Simulation summary

LAK with a full core hole on r2SCAN geometries run on underdense amorphous InGaZnO₄ of density 5.24 g/cm³, O atom (neighbours Zn at 1.95 Å (which has 4 O), In at 2.05 Å (5 O), In at 2.07 Å (5 O)), undefected host, quenched structure no. 1, broadening width 1 eV, energies corrected to reproduce the experimental peak in ZnO (remark: such values missed their lab check; a learned potential made the glass) finished: X-ray absorption onset E_onset at the O K edge (0.25 Mb criterion) = 531.27 eV, O K-edge XAS intensity-weighted average energy (IWAE, 528–548 eV) = 538.10 eV, O K-edge NEXAFS peak position (1st of 3) = 532.6 eV, O K-edge absorption peak energy (2nd of 3 peaks) = 535.7 eV, photon energy at the 3rd of 3 O K-edge absorption maxima = 538.9 eV